DFT results

Task: estimate the r²SCAN result for AgZn$_{2}$AlS$_{4}$ (space group I$\bar{4}$2m, tetragonal).
Answer: K/G 2.67, longitudinal sound velocity v$_{L}$ 5.31 km s⁻¹, shear wave velocity 2.65 km s⁻¹, average speed of sound 2.98 km s⁻¹, Θ$_{D}$ 324 K and minimal lattice thermal conductivity (k$_{min}$) 0.79 W/(m K)

Q: What does r2SCAN+U give for PbInCrF$_{6}$ (space group P$\bar{3}$1c, trigonal)?
A: The electron effective mass m* is 1.30 m0.

Task: estimate the r²SCAN result for Y$_{5}$Rh$_{2}$In (space group I4/mcm, tetragonal).
Answer: theoretical E$_{gap}$ 0.00 eV

Task: estimate the r²SCAN result for Hf$_{2}$ZrNi$_{4}$Bi$_{2}$Sb$_{2}$ (space group I$\bar{4}$2m, tetragonal).
Answer: volume per atom 20.6 Å³/atom

Q: What does r2SCAN+rVV10 give for La$_{4}$GeBi$_{2}$Se (space group P2/m, monoclinic)?
A: The Fermi-level density of states g(E$_{F}$) in the presence of SOC is 0.14 per eV per atom.

Task: estimate the r2SCAN + spin-orbit coupling result for C$_{14}$H$_{12}$Cl$_{2}$O$_{2}$ (space group P$\bar{1}$, triclinic).
Answer: valence-band spin splitting 0.00 meV, valence-band linear Rashba/Dresselhaus spin-splitting coefficient 0.00 eV Å, conduction-band spin splitting 0.00 meV and SOC-induced spin-splitting parameter α (conduction band) 0.00 eV Å

Task: estimate the r2SCAN+rVV10 result for Cs2BaU2Se7 (space group I4/mmm).
Answer: effective mass of holes in the a–b plane 0.87 m0 and hole effective mass along c 5.0 m0

Q: What does r²SCAN give for Pd8AlBi2 (space group #12)?
A: The Bi 6p PDOS per atom integrated over occupied states is 3.0 and the occupied Bi 6p band centre relative to E$_{F}$ is -3.96 eV.